Calculated properties

## CoAg4Cu3 (P3m1), -0.75% biaxial strain in the (10-10) plane
r2SCAN results
length of lattice vector c: 17.65 angstrom
ρ_calc: 9.773 g/cm³
mean NN distance: 2.654 angstrom
shortest Co–neighbor distance in the first coordination shell: 2.729 angstrom
d_max from Co to its first coordination shell: 2.763 angstrom
out-of-plane strain normal to (10-10): 0.916 %

## Y6ScGaN8 (P2/m)
MACE-MPA-0 (machine-learned potential) results
volume per atom: 14 A^3/atom

## In5B2N5P2 (R3m)
SevenNet-l3i5 (machine-learned potential) results
remark: doubtful: it includes the strain energy of another functional's geometry
ΔE_f: 0.4 eV per atom

## MgSnF6 (P312)
PBEsol results
remark: doubtful
hole effective mass (harmonic mean over directions): 3.756 m_e

## SiCl2F3I (Cmce)
rVV10 results
hole effective mass (harmonic mean over directions): 1.329 m_e

## Hf2FeN (P63/mmc)
HSE06 results
remark: doubtful
volume per atom: 15 A^3/atom

## anti-ThCr2Si2-type Gd2BiO2, +1.5% shear strain between [001] and [100]
PBEsol results
net spin moment: 2.8 μB/atom

## CuInSn (I-4m2)
LDA results
remark: doubtful: it includes the strain energy of another functional's geometry
energy difference ΔE with respect to the P42/mmc ordered configuration: -6.146 meV/atom